{"compound": "amorphous In-Ga-Zn-O (In:Ga:Zn = 1:4:1)", "system": "O atom (bonded to 3 Ga and 1 Zn; 2.94 Å from the defect) at an O vacancy holding one H (charge +1; as H on metal; the missing O was bonded to 1 In and 3 Ga; nearest metals Ga at 1.9 Å, Ga at 2.1 Å, Ga at 2.5 Å, In at 2.5 Å and Ga at 3.2 Å)", "method": "HSE06 on r2SCAN geometries", "remark": "such values missed their lab check; a learned potential made the glass", "¹⁷O quadrupole coupling C_Q (eQV_zz/h) [MHz]": 3.28}